Simulation summary

Mg₂MnPd₃(101̄0) surface (P3̄m1) (d_slab = 11.4 Å) was studied in HSE06 hybrid DFT (remark: not the ground state), where its density of states within about 0.2 eV of the Fermi level equals 0.296 states/eV per atom.
Nb₂CuAl₃(101̄0) surface (P6₃/mmc) (d_slab = 13.3 Å) was studied in mBEEF, where its work function equals 4.27 eV.
The Cr(Ta) defect in cubic TaC (substituted fraction x = 1/16) was studied in PET-OMat-S (machine-learned potential), where its substitution energy equals 1.85 eV.
Within HSE06 hybrid DFT, a neutral Au vacancy in Ba2Au (I4/mmm) (27-atom cell, Ba-rich) (remark: doubtful: it includes the strain energy of another functional's geometry) is found to have a defect formation energy of 0.26 eV.
Within r2SCAN meta-GGA, the Nb(Fe) defect in L21 FeCo₂Ga (substituted fraction x = 1/8) is found to have a net spin moment of the cell of 37.46 μB and a largest spin moment on one atom of 3.008 μB.
Within r2SCAN meta-GGA, H4MnO2Cl2 (C2/m) (remark: not the ground state) is found to have a largest spin moment on one atom of 4.554 μB.
Ga₃AlPN₂As (Pm) was studied in PET-OMAD-S (machine-learned potential), where its energy of formation equals -0.42 eV per atom.
SnAsTe₃ (R3m) was studied in r2SCAN+rVV10, where its density of states within about 0.2 eV of the Fermi level equals 0.442 states/eV per atom.
The (001) surface of Au2Cu3Al2 (C2/m) (18.9 Å film) was studied in HSE06 hybrid DFT, where its work function equals 4.36 eV.
Within r2SCAN+D3(BJ), an ultrathin sheet of AsP₃ (Pm) (3-layer) (remark: doubtful) is found to have an ionization potential of 5.07 eV.
Within DFT (PBEsol), a neutral Ca vacancy in Ca3Ru4Ga4 (I-43m) (33-atom cell, from the pure elements) is found to have a defect formation energy of 3.33 eV.
A (100)-cut slab of Rh₂Ge (roughly 11 Å in thickness, outermost Rh sites occupied by Co) was studied in r2SCAN meta-GGA, where its density of states within about 0.2 eV of the Fermi level equals 0.662 states/eV per atom, its spin polarisation near the Fermi level equals -8.31 % and its largest spin moment on one atom equals 1.984 μB.
Within PET-OMat-S (machine-learned potential), IrNiPd₄ (Amm2) is found to have a transverse speed of sound in a polycrystal of 1.947 km/s and an elastic Debye temperature of 268.2 K.
Sr₂CdBiSb (Cmc2₁) was studied in r2SCAN meta-GGA, where its volume equals 34.8 Å³ per atom.
Within r2SCAN meta-GGA, the V(C)⁰ defect in TaAl₂C₂ (P6₃/mmc) (40-atom host supercell) (remark: doubtful: the average over energy may be far from the value at the Fermi level itself, and can even change the other way) is found to have a density of states within about 0.4 eV of the Fermi level of 0.233 states/eV per atom.
Within r2SCAN meta-GGA, the V(Pb)⁰ defect (site 2 of 2) in LiInPb₂O₆ (R3) (30-atom host supercell) is found to have a net spin moment of the cell of 4 μB and a largest spin moment on one atom of 0.837 μB.
The V(O)⁰ defect in Rb₅AuO₂Po (P4/mmm) (36-atom supercell, elemental reference states) was studied in r2SCAN+D3(BJ), where its defect formation energy equals 3.61 eV.
Within DFT-LDA, a sheet of SnGeTe2 (Pmc21) (3 layers) (remark: doubtful) is found to have an electron affinity of 3.61 eV.
Within DFT (PBEsol), the Zn(Ga) defect in MAX-phase Nb₂GaC (substituted fraction x = 1/8) is found to have a density of states within about 0.4 eV of the Fermi level of 0.395 states/eV per atom.
The (101) surface of PtPd2Al (I4/mcm) (6.7 Å film) was studied in DFT (PBEsol), where its work function equals 5.04 eV.
Within r2SCAN meta-GGA, an ultrathin sheet of PuCl₃ is found to have an electron affinity of 5.49 eV.
Within r2SCAN meta-GGA, Si₆Ge₅Sn (Pm) is found to have a lattice constant a of 6.898 Å, a lattice constant b of 3.978 Å and a lattice constant c of 9.743 Å.
Within r2SCAN meta-GGA, Pb substituting for Sb (4-fold site) in BaPdZnSb2 (Cmme) (1 in 12) is found to have a lattice constant a of 6.795 Å, a lattice constant b of 6.782 Å, a lattice constant c of 11.02 Å, a mean distance from the doped site to its 4 nearest neighbours of 2.827 Å and a change in volume per atom of 0.331 %.
Within TM, ThTlAuSe3 (Cmcm) is found to have a calculated band gap of 1.55 eV.
Within DFT (PBEsol), the Se(As)⁰ defect in Sc₈As₃Te₃Se (R3̄m) (30-atom supercell, elemental reference states) is found to have a defect formation energy of -0.38 eV.
Within HSE06 hybrid DFT, CoPd5HfGe4 (Amm2) is found to have a calculated band gap of 0.00 eV.
YCuF₆ (R3̄) was studied in MGGAC, where its largest spin moment on one atom equals 1.264 μB.
A neutral N interstitial in Nb5B2As (Fmmm) (32-atom cell) was studied in r2SCAN meta-GGA, where its largest shift of a host atom equals 0.047 Å.
A (112̄0)-cut slab of Au₂InSn (≈8-Å-thick layer with the outermost In substituted by Bi, indices in the ordered crystal's lattice basis) was studied in HSE06 hybrid DFT, where its density of states within about 0.2 eV of the Fermi level equals 0.357 states/eV per atom.
The (110) surface of pyrite-type MgTe2 (Pa-3) (12.4 Å film) was studied in revTPSS, where its calculated smallest direct gap equals 1.130 eV.
Within rev-vdW-DF2, the Sb(S) defect (site 1 of 5) in Mo₄S₅Se₃ (P3m1) (with 6.67% antimony) is found to have a calculated gap between filled and empty levels of 0.000 eV.
Within r2SCAN meta-GGA, the Sn(Mn)⁰ defect in Mn₂Pd₄InSn (R3̄m) (32-atom supercell, elemental reference states) (remark: doubtful: it includes the strain energy of another functional's geometry) is found to have a defect formation energy of 1.12 eV.